Calculated properties

r2SCAN+rVV10 gives a shorted capacitor of wurtzite ZnO (0001) between V-ended VN(111) electrodes (8 cation planes thick, rock-salt VN strained to fit the film, single domain, planes counted from the interface that the polarization points away from) (remark: not checked against measurements; an electrode reconstructed; an interface reacted) a density of states at the Fermi level in cation plane 1 of 0.053 per eV per cation, a density of states at the Fermi level in cation plane 2 of 0.0062 per eV per cation, a density of states at the Fermi level in cation plane 3 of 0.0020 per eV per cation, a density of states at the Fermi level in cation plane 4 of 0.00098 per eV per cation, a density of states at the Fermi level in cation plane 5 of 0.00074 per eV per cation and a density of states at the Fermi level in cation plane 6 of 0.0039 per eV per cation.